DFT results

At the PBE level, a V<sub>Sn</sub> (q = 0) center in tin rhenium sulfide (SnReS<sub>4</sub>) (space group P-6m2, No. 187) (24-atom supercell) shows a N(E) within ~0.4 eV of E<sub>F</sub> of 0.546 states/eV per atom. According to PBEsol, a (0001) slab of aluminum oxide (Al<sub>2</sub>O<sub>3</sub>) (space group P3<sub>1</sub>21, No. 152) (5.5 Å slab) has an EA of 3.39 eV. In experiments on Al2O3 (phase not stated), the electron affinity is 1.92 eV. At the PBEsol level, the (11-20) surface of Sc3C2F (space group P-3m1) (5.0 Å film) shows an average nearest-neighbour interatomic distance of 2.158 Å, a distance between the top and bottom atomic planes of the slab of 3.199 Å and a smallest interatomic separation of 2.062 Å. According to MACE-MPA-0 (machine-learned potential), a V<sub>S</sub> (q = 0) center (site 3 of 4) in WMo<sub>3</sub>S<sub>4</sub>Se<sub>4</sub> (space group P3m1, No. 156) (36-atom supercell, referenced to the pure elements) (remark: doubtful: it includes the strain energy of another functional's geometry) has a defect formation energy of 2.40 eV. According to r²SCAN, a (010) slab of GaAl<sub>2</sub>P<sub>2</sub>As (space group Imm2, No. 44) (7.8 Å slab) has an EA of 4.17 eV. According to PBE, ordered Zr<sub>0.5</sub>Ti<sub>0.5</sub>Si<sub>2</sub> (space group Amm2, No. 38) has a lattice constant a of 3.626 Å, a lattice constant b of 3.623 Å, a c lattice constant of 14.24 Å, a D<sub>calc</sub> of 4.463 g/cm3, an average nearest-neighbour interatomic distance of 2.544 Å and a smallest interatomic separation of 2.408 Å. At the PBE level, ordered CdS<sub>0.25</sub>Se<sub>0.75</sub> (space group Cm, No. 8) shows a lattice constant a of 16.04 Å, a lattice constant b of 4.342 Å, a c lattice constant of 7.517 Å, a D<sub>calc</sub> of 5.162 g/cm3, an average nearest-neighbour interatomic distance of 2.631 Å and an angle between the a and c axes of the conventional cell of 118.0 degrees. At the PBE level, CsPbI2Br perovskite (space group P4/mmm) shows a directionally averaged hole effective mass (harmonic mean) of 0.162 mₑ. According to PBEsol, a (001)-oriented slab of NaAsF<sub>6</sub> (roughly 8 angstroms thick, using the ordered phase's crystallographic axes, outermost fluorine atoms replaced by hydrogen) has a calculated band gap of 5.56 eV. According to PBEsol, a V<sub>N</sub> (q = 0) center in epsilon-Fe<sub>3</sub>N (nitrogen-rich, 24 atoms/cell) has a defect formation energy of 1.30 eV. At the MACE-MPA-0 (machine-learned potential) level, an As<sub>P</sub> (q = 0) center (site 4 of 4) in In<sub>3</sub>Ga<sub>2</sub>P<sub>4</sub>As (space group Cm, No. 8) (30-atom supercell, referenced to the pure elements) shows a defect formation energy of -0.12 eV. According to PBEsol, Pd3PtGe2Si2 (space group Pm) (remark: doubtful: it includes the strain energy of another functional's geometry) has an E<sub>f</sub> of -0.53 eV atom⁻¹. According to PET-OMat-S (machine-learned potential), a (100) slab of ordered GaP<sub>0.5</sub>As<sub>0.5</sub> (space group P-4m2, No. 115) (17.7 Å slab) has a surface formation energy of 0.62 J m-2. According to r²SCAN, a (110)-oriented slab of intermetallic MnCoPtNi (roughly 8 angstroms thick, using the ordered phase's crystallographic axes, outermost manganese atoms replaced by iron) has a net spin moment of 1.62 μB/atom. According to PBE, vanadium niobium nitride (VNbN<sub>2</sub>) (space group P3m1, No. 156) has a lattice constant a of 3.106 Å, a c lattice constant of 5.721 Å, a D<sub>calc</sub> of 5.972 g/cm3, an average nearest-neighbour interatomic distance of 1.908 Å and a smallest interatomic separation of 1.838 Å. According to PBEsol, the (001) surface of TaNi3 (space group Pmmn) (4.5 Å film) has a surface formation energy of 2.91 J m-2. At the PET-OMAD-S (machine-learned potential) level, In<sub>3</sub>AlP<sub>2</sub>As<sub>2</sub> (space group Cm, No. 8) shows a V/N of 25.3 Å^3/atom. According to PBE+D3(BJ), a sheet of Au2SO4 (space group Fddd) (4 layers) has an EA of 4.51 eV. At the r²SCAN level, intermetallic FeCo (space group Pm-3m, No. 221) (remark: doubtful) shows a N(E) within ~0.4 eV of E<sub>F</sub> of 0.388 states/eV per atom and a degree of spin polarisation around E<sub>F</sub> of -34.62 %. At the LDA level, a sheet of In2Ga2SSe3 (space group Cm) (1 layer) shows a calculated smallest valence-to-conduction band gap at the same k-point of 1.798 eV. According to PBEsol, a V<sub>Ga</sub> (q = 0) center in intermetallic Nb<sub>3</sub>Ga<sub>2</sub> (space group P4/mbm, No. 127) (30-atom supercell) has a N(E) within ~0.4 eV of E<sub>F</sub> of 0.557 states/eV per atom. According to PBE, a neutral Cu vacancy in CuAl7 (space group R-3m) (32-atom cell, Al-rich) has a defect formation energy of 0.47 eV. At the PBE level, a (001) slab of Ge (space group P4<sub>3</sub>2<sub>1</sub>2, No. 96) (H-capped slab of thickness 3.6 Å) (remark: doubtful: the cells may differ in a second way, such as a distortion that only some of them made, so their differences needn't come from the stated change) shows an IP of 5.76 eV. According to PBE, a V<sub>P</sub> (q = 0) center in zinc-blende AlP (54-atom supercell) has a largest atomic spin magnetic moment of 0.038 μB. According to PBEsol+D3(BJ), a (001) slab of intermetallic Au<sub>3</sub>Cd<sub>2</sub> (space group C2/m, No. 12) (4.7 Å slab) has an electron work function of 4.34 eV. According to PBE, a Sb<sub>Te</sub> center in potassium manganese telluride (K<sub>2</sub>MnTe<sub>2</sub>) (space group Ibam, No. 72) (x_Sb = 12.5%) has a lattice constant a of 7.442 Å, a lattice constant b of 14.35 Å, a c lattice constant of 6.982 Å, an average nearest-neighbor distance at the 2-coordinate dopant site of 2.667 Å and a ΔV/V (per-atom volumes) of -0.282 %. According to PBE+D3, Ba<sub>2</sub>OI<sub>2</sub> (space group Ibam, No. 72) has a V/N of 35.2 Å^3/atom. According to PET-OMat-S (machine-learned potential), PbSi3C4 (space group P3m1) has a G<sub>VRH</sub> of 122.7 GPa, a VRH Young's modulus of 294.4 GPa, an elastic tensor component C<sub>11</sub> of 338.4 GPa, an elastic tensor component C<sub>12</sub> of 78.24 GPa, an elastic tensor component C<sub>13</sub> of 59.02 GPa and an elastic tensor component C<sub>33</sub> of 404.8 GPa. According to PET-OMat-S (machine-learned potential), a V<sub>Ti</sub> (q = 0) center in intermetallic TiNi<sub>6</sub>Al (space group P4/mmm, No. 123) (32-atom supercell, referenced to the pure elements) has a defect formation energy of 4.24 eV. At the rigid-ion Morse (force field) level, calcium magnesium chromium oxide (CaMgCr<sub>4</sub>O<sub>8</sub>) (space group F-43m, No. 216) (remark: not the ground state) shows a S-wave velocity of the polycrystalline material of 3.297 km s⁻¹ and a Debye temperature (elastic) of 491.9 K. According to PBE, a neutral Ti vacancy in TiFe (space group Pm-3m) (32-atom cell) has a N(E) within ~0.4 eV of E<sub>F</sub> of 0.517 states/eV per atom. According to HSE06, Ga2AlAs3 (space group Imm2) has a calculated largest gap near E<sub>F</sub> of 1.762 eV and a calculated highest occupied to lowest unoccupied eigenvalue gap of 1.762 eV.